Cd4ZnS4Te (space group I-4m2) / r2SCAN / a-axis length: 4.182 Å / length of lattice vector c: 29.55 Å
ordered Ge0.7Si0.3 (space group I-4m2), antimony-for-germanium substitution (site 3 of 4), 1 in 21 / r2SCAN / a-axis length: 3.976 Å / length of lattice vector c: 28.17 Å / mean distance between the dopant and its 4 nearest neighbours: 2.628 Å / volumetric strain based on volume per atom: 1.640 %
TiTaMoAl (space group P4mm), Hf substituting for Ta, 1 in 8 / r2SCAN / a-axis length: 3.283 Å / length of lattice vector c: 6.117 Å / mean distance between the dopant and its 14 nearest neighbours: 2.992 Å / volumetric strain based on volume per atom: 0.701 %
Al2NP (space group Cm), silicon-for-phosphorus substitution (site 1 of 2), 1 in 8 / r2SCAN / a-axis length: 11.48 Å / b: 3.399 Å / length of lattice vector c: 6.142 Å / mean distance between the dopant and its 4 nearest neighbours: 2.381 Å / volumetric strain based on volume per atom: 0.204 %